Task: estimate the rVV10 result for SbPTe (P4/nmm, tetragonal) (remark: doubtful).
Answer: near-Fermi-level density of states (DOS, window half-width ≈ 0.2 eV) 0.609 states/eV per atom

Q: What does HSE06 give for CrB-type ZrSi (uniaxial [100] strain of +1.5%)?
A: The near-Fermi-level density of states (DOS, window half-width ≈ 0.2 eV) is 0.224 states/eV per atom, the mean magnitude of the group velocity on the Fermi surface is 5.495 10⁵ m/s, the strain energy per atom is 2.044 meV atom⁻¹ and the σ (uniaxial, tension positive) is 2.592 GPa.